Calculated properties

Crystal  Space group  System  Theory  Computed band gap E_g [eV]
W16N  P4/mmm, no. 123  non-spin-polarized  r²SCAN  0.00